Simulation summary

## K1 Mn2 P2 (I4/mmm, no. 139)
DFT (r2SCAN) results
lead of parallel spins over the best other order: -297 meV per magnetic atom